a pair of neutral As and In atoms in vacuum (lowest-energy spin-unrestricted solution found) was studied in scalar-relativistic PBE0 (remark: unlike r2SCAN's), where its Nα − Nβ at R = 0.4 Å equals 2 and its Nα − Nβ at R = 2 Å equals 0.00.

Within r²SCAN+rVV10, Si(OEt)4 adsorbed on Si(110), with one H on each top Si atom (coverage 0.80 per nm², intact) is found to have a minimum non-bonding H···H separation, adsorbate to surface of 2.21 angstrom.

Al(CH3)2F adsorbed on Al-terminated Al3Ti(110) was studied in r²SCAN+rVV10//rev-vdW-DF2 (remark: the same calculation in rev-vdW-DF2 missed its lab check; some starts fell apart, so it may be short-lived), where its adsorption energy (negative values indicate binding) equals -1.55 eV and its formation energy taking Al(s), CH₄(g), HF(g) and H₂(g) as the reference states equals -1.54 eV.

a pair of neutral Zr and I atoms in vacuum (lowest-lying state found, measured from the free-atom dissociation limit) was studied in scalar-relativistic r²SCAN (remark: not checked against measurements; r2SCAN's free Zr atom has a configuration that isn't the lowest in CCSD(T)), where its V(r = 1.8 Å) equals 10.37 eV, its V(r = 2 Å) equals 2.459 eV, its V(r = 2.2 Å) equals -1.283 eV and its V(r = 2.4 Å) equals -2.932 eV.